Q: What does ωB97M(2)//PBE0-D3(BJ) give for the gas-phase reaction Cu(dmap)2 → CuH(dmap) + CH3N(CH3)CH2C(CH3)O (dmap: 1-dimethylamino-2-propoxide) (remark: not checked against measurements)?
A: The reaction enthalpy at 298 K is 202.1 kJ mol⁻¹.

Task: estimate the r2SCAN-D4//PBE0-D3(BJ) result for the gas-phase reaction Ti(N(CH3)2)3Cp → Ti(N(CH3)2)2Cp + N(CH3)2 (remark: not checked against measurements).
Answer: reaction enthalpy at 298 K 270.5 kJ mol⁻¹

Task: estimate the ωB97M-V//ωB97X-D3(BJ) result for the gas-phase reaction HCl + Si(CH3)(OSiH3)3 → CH4 + SiCl(OSiH3)3 (second reactant: a molecular model of a methyl; surface modeled: a low-k organosilicate) (remark: not checked against measurements).
Answer: enthalpy of reaction at 298 K -91.1 kJ mol⁻¹, free enthalpy of reaction ΔrG at 100 °C and 1 bar -97.2 kJ mol⁻¹, free enthalpy of reaction ΔrG at 200 °C and 1 bar -97.9 kJ mol⁻¹, free enthalpy of reaction ΔrG at 300 °C and 1 bar -98.2 kJ mol⁻¹ and free enthalpy of reaction ΔrG at 400 °C and 1 bar -98.2 kJ mol⁻¹

Task: estimate the r2SCAN-D4//ωB97X-D3(BJ) result for the gas-phase reaction HN(CH3)2 + Si(OH)3(Si(OH)3) → SiH(OH)3 + Si(OH)3(N(CH3)2) (second reactant: a molecular model of an oxygen vacancy, which is an Si-Si bond; surface modeled: silica) (remark: not checked against measurements).
Answer: enthalpy of reaction at 298 K -89.3 kJ mol⁻¹

Q: What does r2SCAN+rVV10//PBE0-D3(BJ) give for the gas-phase reaction Al(N(CH3)2)(CH3)2 → Al(CH3)2 + N(CH3)2 (remark: not checked against measurements)?
A: The reaction enthalpy at 298 K is 370.7 kJ mol⁻¹.

Task: estimate the ωB97M-V//PBE0-D3(BJ) result for the gas-phase reaction Hf(N(CH3)2)4 → Hf(N(CH3)2)3(CH3N) + CH3 (remark: not checked against measurements).
Answer: reaction enthalpy at 298 K 348.3 kJ mol⁻¹

Task: estimate the PW6B95-D3(BJ)//ωB97X-D3(BJ) result for the gas-phase ligand exchange MoOF4 + SiH3N(CH3)2 → MoO(N(CH3)2)F3 + SiH3F (remark: not checked against measurements).
Answer: enthalpy of reaction at 298 K -79.6 kJ mol⁻¹

Task: estimate the ωB97M(2)//PBE0-D3(BJ) result for the gas-phase reaction SiH2Cl2 + H2O → SiH2Cl(OH) + HCl.
Answer: reaction enthalpy at 298 K -9.4 kJ mol⁻¹

Q: What does CCSD(T)//ωB97X-D3(BJ) give for the gas-phase protolysis Ir(CH2CHCH2)(CO)3 + CH3OH → Ir(CH3O)(CO)3 + CH3CHCH2 (remark: the same calculation in ωB97M-V missed its lab check on transition metals' reaction enthalpies)?
A: The enthalpy of reaction at 298 K is 38.4 kJ mol⁻¹.

Q: What does r2SCAN+rVV10//PBE0-D3(BJ) give for the gas-phase reaction Al(CH3)I2 → AlI2 + CH3 (remark: not checked against measurements)?
A: The reaction enthalpy at 298 K is 305.9 kJ mol⁻¹.

Task: estimate the PW6B95-D3(BJ)//ωB97X-D3(BJ) result for the gas-phase reaction HfCpCl3 + SiF(OH)(OSiH3)2 → Hf(OSiF(OSiH3)2)CpCl2 + HCl (second reactant: a molecular model of a silanol beside a fluoride; surface modeled: silica) (remark: not checked against measurements).
Answer: enthalpy of reaction at 298 K -10.6 kJ mol⁻¹

Q: What does rev-vdW-DF2//PBE0-D3(BJ) give for the gas-phase reaction CH3N(CH3)CH2C(CH3)O → CH3N(CH2)CH3 + CH3CO (remark: not checked against measurements)?
A: The reaction enthalpy at 298 K is 287.1 kJ mol⁻¹.

Q: What does PBE0-D3(BJ)//ωB97X-D3(BJ) give for gas-phase ligand exchange between SnCl4 and SiH2I2 to form SnCl3I and SiH2ClI (remark: not checked against measurements)?
A: The enthalpy of reaction at 298 K is -35.2 kJ mol⁻¹.

Q: What does r2SCAN-D4//PBE0-D3(BJ) give for the gas-phase reaction Ge(OMe)4 + HF → GeF(OMe)3 + MeOH (remark: not checked against measurements)?
A: The reaction enthalpy at 298 K is -28.8 kJ mol⁻¹.

Q: What does CCSD(T)//ωB97X-D3(BJ) give for the abstraction reaction TaCl5 + CH3 → TaCl4 + CH3Cl in the gas phase (remark: the same calculation in ωB97M-V missed its lab check on transition metals' reaction enthalpies; strong spin-orbit coupling is left out)?
A: The enthalpy of reaction at 298 K is 6.3 kJ mol⁻¹.

Task: estimate the r2SCAN-D4//PBE0-D3(BJ) result for the gas-phase reaction Ti(NMe2)3(OtBu) → Ti(NMe2)3(OH) + Me2C=CH2 (remark: not checked against measurements).
Answer: reaction enthalpy at 298 K 77.0 kJ mol⁻¹

Task: estimate the r2SCAN-D4//ωB97X-D3(BJ) result for the gas-phase oxidative addition of HI to RhCl(PF3)2 to form RhHClI(PF3)2 (remark: the same calculation in ωB97M-V missed its lab check on transition metals' reaction enthalpies).
Answer: enthalpy of reaction at 298 K -112.6 kJ mol⁻¹

Task: estimate the ωB97M-V//PBE0-D3(BJ) result for the gas-phase reaction Ga(iPr-amd)3 + H2O → Ga(OH)(iPr-amd)2 + HiPr-amd (iPr-amd: N,N'-diisopropylacetamidinato) (remark: not checked against measurements).
Answer: reaction enthalpy at 298 K 7.1 kJ mol⁻¹, ΔrG (298 K, 1 bar) -19 kJ mol⁻¹, ΔrG (500 K, 1 bar) -36 kJ mol⁻¹ and ΔrG (700 K, 1 bar) -53 kJ mol⁻¹

Q: What does r2SCAN-D4//PBE0-D3(BJ) give for the gas-phase reaction TeHCl → Te + HCl (remark: not checked against measurements; spin-orbit coupling is treated only roughly)?
A: The reaction enthalpy at 298 K is 93.6 kJ mol⁻¹.

Q: What does PBE0-D3(BJ) give for the gas-phase reaction Zr(OtBu)4 + NH3 → Zr(NH2)(OtBu)3 + tBuOH (remark: not checked against measurements)?
A: The reaction enthalpy at 298 K is 81.7 kJ mol⁻¹ and the reaction entropy change at 298 K, 1 bar is 12 J/(mol K).

Q: What does PW6B95-D3(BJ)//ωB97X-D3(BJ) give for the gas-phase oxidative addition Pt(CH3)2(cod) + CH3OH → PtH(CH3O)(CH3)2(cod) (cod: 1,5-cyclooctadiene) (remark: the same calculation in ωB97M-V missed its lab check on transition metals' reaction enthalpies; the path may end in a higher isomer of the product)?
A: The enthalpy of reaction at 298 K is 99.2 kJ mol⁻¹.

Q: What does PBE0-D3(BJ)//ωB97X-D3(BJ) give for the gas-phase silylation Ni(acac)2 + SiH4 → Ni(SiH3)(acac) + Hacac (Hacac: acetylacetone (enol), acac: acetylacetonate) (remark: not checked against measurements; a ground state's spin is unsure)?
A: The enthalpy of reaction at 298 K is 134.9 kJ mol⁻¹.

Q: What does ωB97M(2)//PBE0-D3(BJ) give for the gas-phase reaction As(NEt2)3 + NH3 → As(NH2)(NEt2)2 + HNEt2 (remark: not checked against measurements)?
A: The reaction enthalpy at 298 K is 6.2 kJ mol⁻¹.

Task: estimate the ωB97M(2)//PBE0-D3(BJ) result for the gas-phase reaction Al(Me-amd)Cl2 → Al(CH3)Cl2 + CH3NCNCH3 (Me-amd: N,N'-dimethylacetamidinate) (remark: not checked against measurements).
Answer: reaction enthalpy at 298 K 282.0 kJ mol⁻¹